{"formula": "gaseous InHMe2", "case": "name: hydridodimethylindium", "xc": "ωB97M-V//ωB97X-D3(BJ)", "weight of C-centered 2p orbitals in the vertical-ionization hole orbital [%]": 76, "weight of In-centered 5p orbitals in the vertical-ionization hole orbital [%]": 12, "weight of H-centered 1s orbitals in the vertical-ionization hole orbital [%]": 4, "root-mean-square (RMS) radius of the orbital from which the electron is removed in vertical ionization [Å]": 2.0}
{"formula": "gaseous IrCp(CO)(PH3)", "case": "name: carbonyl(cyclopentadienyl)(phosphine)iridium", "xc": "ωB97M-V//ωB97X-D3(BJ)", "weight of C-centered 2p orbitals in the vertical-ionization hole orbital [%]": 47, "weight of Ir-centered 5d orbitals in the vertical-ionization hole orbital [%]": 34, "weight of O-centered 2p orbitals in the vertical-ionization hole orbital [%]": 7, "weight of H-centered 1s orbitals in the vertical-ionization hole orbital [%]": 6, "proportion of the orbital vacated on vertical ionisation lying outside the occupied shells of the free atoms [%]": 4, "root-mean-square (RMS) radius of the orbital from which the electron is removed in vertical ionization [Å]": 2.1}
{"formula": "gaseous P(vinyl)", "case": "name: vinylphosphorus", "xc": "ωB97M-V//ωB97X-D3(BJ)", "weight of C-centered 2p orbitals in the vertical-ionization hole orbital [%]": 44, "weight of P-centered 3p orbitals in the vertical-ionization hole orbital [%]": 40, "weight of H-centered 1s orbitals in the vertical-ionization hole orbital [%]": 14, "root-mean-square (RMS) radius of the orbital from which the electron is removed in vertical ionization [Å]": 1.6}
{"formula": "gaseous AuMe3", "case": "name: trimethylgold", "xc": "ωB97M-V//ωB97X-D3(BJ)", "weight of C-centered 2p orbitals in the vertical-ionization hole orbital [%]": 86, "weight of C-centered 2s orbitals in the vertical-ionization hole orbital [%]": 7, "root-mean-square (RMS) radius of the orbital from which the electron is removed in vertical ionization [Å]": 2.2}
{"formula": "gaseous ZnMe(OAc)", "case": "name: (acetato)(methyl)zinc", "xc": "ωB97M-V//ωB97X-D3(BJ)", "weight of C-centered 2p orbitals in the vertical-ionization hole orbital [%]": 64, "weight of O-centered 2p orbitals in the vertical-ionization hole orbital [%]": 18, "weight of Zn-centered 4s orbitals in the vertical-ionization hole orbital [%]": 7, "proportion of the orbital vacated on vertical ionisation lying outside the occupied shells of the free atoms [%]": 5, "root-mean-square (RMS) radius of the orbital from which the electron is removed in vertical ionization [Å]": 2.0}
{"formula": "gaseous ZnEt2(OH2)", "case": "name: aquadiethylzinc", "xc": "ωB97M-V//ωB97X-D3(BJ)", "weight of C-centered 2p orbitals in the vertical-ionization hole orbital [%]": 79, "weight of H-centered 1s orbitals in the vertical-ionization hole orbital [%]": 10, "weight of C-centered 2s orbitals in the vertical-ionization hole orbital [%]": 6, "proportion of the orbital vacated on vertical ionisation lying outside the occupied shells of the free atoms [%]": 5, "root-mean-square (RMS) radius of the orbital from which the electron is removed in vertical ionization [Å]": 2.3}
{"formula": "gaseous BF3(py)", "case": "name: trifluoro(pyridine)boron", "xc": "ωB97M-V//ωB97X-D3(BJ)", "weight of C-centered 2p orbitals in the vertical-ionization hole orbital [%]": 97, "root-mean-square (RMS) radius of the orbital from which the electron is removed in vertical ionization [Å]": 1.7}
{"formula": "gaseous GaMe3(PH3)", "case": "name: trimethyl(phosphine)gallium", "xc": "ωB97M-V//ωB97X-D3(BJ)", "weight of C-centered 2p orbitals in the vertical-ionization hole orbital [%]": 75, "weight of Ga-centered 4p orbitals in the vertical-ionization hole orbital [%]": 11, "weight of H-centered 1s orbitals in the vertical-ionization hole orbital [%]": 7, "weight of C-centered 2s orbitals in the vertical-ionization hole orbital [%]": 4, "root-mean-square (RMS) radius of the orbital from which the electron is removed in vertical ionization [Å]": 1.9}
{"formula": "gaseous PdCp(OH)", "case": "name: (cyclopentadienyl)(hydroxo)palladium", "xc": "ωB97M-V//ωB97X-D3(BJ)", "remark": "a ground state's spin is unsure", "weight of C-centered 2p orbitals in the vertical-ionization hole orbital [%]": 47, "weight of Pd-centered 4d orbitals in the vertical-ionization hole orbital [%]": 35, "weight of O-centered 2p orbitals in the vertical-ionization hole orbital [%]": 12, "proportion of the orbital vacated on vertical ionisation lying outside the occupied shells of the free atoms [%]": 4, "root-mean-square (RMS) radius of the orbital from which the electron is removed in vertical ionization [Å]": 1.9}
{"formula": "gaseous AlMe2(iBu)", "case": "name: isobutyldimethylaluminium", "xc": "ωB97M-V//ωB97X-D3(BJ)", "weight of C-centered 2p orbitals in the vertical-ionization hole orbital [%]": 78, "weight of Al-centered 3p orbitals in the vertical-ionization hole orbital [%]": 8, "weight of H-centered 1s orbitals in the vertical-ionization hole orbital [%]": 7, "weight of C-centered 2s orbitals in the vertical-ionization hole orbital [%]": 4, "root-mean-square (RMS) radius of the orbital from which the electron is removed in vertical ionization [Å]": 2.0}
{"formula": "gaseous ZnMe(tBu)", "case": "name: (tert-butyl)(methyl)zinc", "xc": "ωB97M-V//ωB97X-D3(BJ)", "weight of C-centered 2p orbitals in the vertical-ionization hole orbital [%]": 70, "weight of H-centered 1s orbitals in the vertical-ionization hole orbital [%]": 16, "weight of C-centered 2s orbitals in the vertical-ionization hole orbital [%]": 5, "weight of Zn-centered 4s orbitals in the vertical-ionization hole orbital [%]": 4, "proportion of the orbital vacated on vertical ionisation lying outside the occupied shells of the free atoms [%]": 4, "root-mean-square (RMS) radius of the orbital from which the electron is removed in vertical ionization [Å]": 2.1}
{"formula": "gaseous TiEtCl3", "case": "name: trichloro(ethyl)titanium", "xc": "ωB97M-V//ωB97X-D3(BJ)", "weight of C-centered 2p orbitals in the vertical-ionization hole orbital [%]": 54, "weight of Ti-centered 3d orbitals in the vertical-ionization hole orbital [%]": 26, "weight of H-centered 1s orbitals in the vertical-ionization hole orbital [%]": 12, "root-mean-square (RMS) radius of the orbital from which the electron is removed in vertical ionization [Å]": 1.6}